Calculated properties

crystal & symmetry & case & method & remark & result \\
\hline
SrPd4Si4 & - & (100) film, about 8 Å thick (on the ordered crystal's own axes), with Ni for the outermost Pd & PBEsol & - & avg. NN distance r$_{NN}$ 2.374 Å; z$_{max}$ − z$_{min}$ of the atomic positions 6.931 Å; separation between a replacement atom and the closest atom in the rest of the thin film 2.197 Å \\
manganese monogermanide & P6/mmm, hexagonal & - & HSE06 & doubtful: it includes the strain energy of another functional's geometry & heat of formation 0.24 eV per atom \\
BaMgS$_2$O$_8$ & R-3, rhombohedral & selenium dopant on a sulfur site (SeS), 1 in 8 & r2SCAN & - & ΔE$_{sub}$ 3.60 eV \\
Ta2WGe6 & C222 & - & PBEsol & - & bulk elastic modulus 173 GPa \\
Ti2Mo4Si5 & C2/c & neutral Ti-on-Si antisite (next to 4 Mo, 2 Si and 4 Ti), 44-atom cell & r2SCAN & - & mean outward relaxation of the nearest neighbours around the defect 0.051 Å; greatest distance moved by any host atom 0.071 Å \\
NbFeNiGa & F-43m, cubic & neutral niobium-on-iron antisite defect (NbFe), 32-atom cell, from the pure elements & PBEsol & doubtful & E$_{form}$ 1.63 eV \\
Ti5GeSi2 & Ama2 & neutral Ge vacancy, 32-atom cell & HSE06 & - & average DOS within approximately ±0.4 eV of the Fermi level 0.509 states/eV per atom \\
Hf$_2$NiSi$_2$ (010) & C2/m, monoclinic & 7.7 Å film & HSEsol & - & calculated electronic band gap 0.00 eV \\
LiCuIn$_4$As$_2$S$_4$ & Pmn2$_1$, orthorhombic & - & r2SCAN & - & atomic volume 24.0 A^3/atom \\
TlCuZrSe$_3$ (110) & Cmcm, orthorhombic & 3.7 Å film & r2SCAN & - & IP 4.60 eV \\
Zr$_3$Ti$_3$Ir$_2$ & R32, rhombohedral & - & r2SCAN & - & atomic volume 17.8 A^3/atom \\
Mo$_2$IrRh & Pmm2, orthorhombic & neutral molybdenum vacancy (VMo) (site 2 of 2), 32-atom cell, from the pure elements & PET-OMAD-S (machine-learned potential) & - & E$_{form}$ 2.89 eV \\
Ti$_2$V$_3$C$_4$ (001) & C2/m, monoclinic & 6.3 Å film & PBEsol & - & work function Φ 3.13 eV \\
Mg2LaY2 & Cmcm & (001) surface, 5.5 Å film & HSE06 & - & calculated electronic band gap 0.00 eV \\
silver permanganate (010) & P2$_1$/c, monoclinic & 8.3 Å film & HSE12s & - & calculated electronic band gap 1.72 eV \\
LaPd$_6$Cu$_6$ & C2/m, monoclinic & neutral palladium vacancy (VPd) (site 2 of 3), 26-atom cell, from the pure elements & r2SCAN & - & E$_{form}$ 1.45 eV \\
Cu$_4$Zn$_2$SiGeSe$_8$ & Amm2, orthorhombic & - & PET-OMAD-S+D3(BJ) (machine-learned potential) & - & shear modulus (VRH average) 27.21 GPa; VRH-averaged elastic modulus E 72.95 GPa; maximum zone-centre vibrational frequency of the computational cell 408.8 cm⁻¹; excess enthalpy over a mechanical mixture of I-42m Cu$_2$ZnGeSe$_4$ and I-42m Cu$_2$ZnSiSe$_4$ 0.929 meV/atom; Poisson's ratio from the Hill-averaged bulk and shear moduli 0.341; polycrystalline longitudinal sound velocity 4.446 km s⁻¹ \\
YC$_3$O$_6$H$_3$ & R3m, rhombohedral & bromine dopant on an oxygen site (BrO) (2-fold site), 1 in 12 & r2SCAN & - & cell length c 4.092 Å; average distance from the dopant site to its nearest neighbor 1.893 Å; per-atom volume change ΔV/V$_0$ 9.852 % \\
YLF & I4$_1$/a, tetragonal & neutral yttrium vacancy (VY), 24-atom cell, from the pure elements & PBEsol & doubtful: the cell, or its vacuum, may be too small for this result & E$_{form}$ 19.70 eV \\
KClF$_2$ (11-20) & R-3m, rhombohedral & 10.8 Å film & HSEsol & - & calculated electronic band gap 5.15 eV \\
IrCo$_3$Ni (11-20) & R3m, rhombohedral & 3.8 Å film & PBEsol & - & magnetization M 1.24 Bohr magnetons per atom \\
wolframite-type scandium tantalate & P2/c, monoclinic & - & PBEsol & - & atomic volume 11.5 A^3/atom \\
Rh$_2$MoO$_6$ (001) & P4$_2$/mnm, tetragonal & 4.5 Å film & HISS & doubtful & E$_{vac}$ − E$_{CBM}$ 4.04 eV \\
Nb$_3$Si$_2$ & P4/mbm, tetragonal & platinum dopant on a silicon site (PtSi), 1 in 12 & HSE06 & - & ΔE$_{sub}$ 0.01 eV \\